DFT results

CsCl-type OsAl by GGA-PBEsol -> average DOS within approximately ±0.4 eV of the Fermi level 0.646 states/eV per atom, Hill-averaged shear modulus G_H 130.0 GPa, E_VRH 333.6 GPa, C11 378.4 GPa, C12 194.7 GPa, C44 164.1 GPa
Nb₆GaSn (Pm-3) by GGA-PBEsol -> average DOS within approximately ±0.4 eV of the Fermi level 1.187 states/eV per atom, highest Γ-point phonon frequency of the simulation cell 212.7 cm^-1
AgPb3 (Pm-3m) by TPSS -> average DOS within approximately ±0.4 eV of the Fermi level 0.423 states/eV per atom, highest Γ-point phonon frequency of the simulation cell 89.02 cm^-1
rocksalt TaC (Fm-3m) by GGA-PBEsol (remark: doubtful) -> average DOS within approximately ±0.4 eV of the Fermi level 0.301 states/eV per atom
AuAlGa (R-3m), superlattice, 2/2 stacking by GGA-PBEsol -> average DOS within approximately ±0.4 eV of the Fermi level 0.290 states/eV per atom, Hill-averaged shear modulus G_H 29.87 GPa, E_VRH 81.82 GPa, Drude ħω_p (rms average over x, y and z) 7.781 eV, bare in-plane plasma frequency ω_p,ab 7.800 eV, Drude ħω_p (c-axis component) 7.744 eV
bcc Na, starting from a body-centered cubic lattice by MS2 -> average DOS within approximately ±0.4 eV of the Fermi level 0.452 states/eV per atom
OsP₂ (Immm) by r²SCAN+rVV10 -> average DOS within approximately ±0.4 eV of the Fermi level 0.424 states/eV per atom
NbV (Pm-3m) by r²SCAN -> average DOS within approximately ±0.4 eV of the Fermi level 1.508 states/eV per atom
RuC₂ (Pmmn) by r²SCAN -> average DOS within approximately ±0.4 eV of the Fermi level 0.481 states/eV per atom, Drude ħω_p (rms average over x, y and z) 4.704 eV, ρ × λ (directional average) 10.58 10⁻¹⁶ Ω m²
NaMg5 (P-62m) by r²SCAN -> average DOS within approximately ±0.4 eV of the Fermi level 0.382 states/eV per atom
SrCd3O4 (Pm-3m) by GGA-PBEsol (remark: doubtful) -> average DOS within approximately ±0.4 eV of the Fermi level 0.038 states/eV per atom
AlCu (P4/mmm) by GGA-PBE -> average DOS within approximately ±0.4 eV of the Fermi level 0.298 states/eV per atom